Crystal & System & Method & Remark & Ground-state charge q at the p-type limit (EF = VBM) of β-Ga₂O₃ [e] & Most stable charge state q with Fermi level at the conduction-band minimum of β-Ga₂O₃ [e] \\
\hline
an O vacancy near the interface of amorphous SiO2 on β-Ga2O3(-201) & 1.0 Å into the β-Ga2O3 from interface 1, at a site bonded to 3 Ga & HISS & one site in one model; shallow levels aren't counted & 2 & 0.00 \\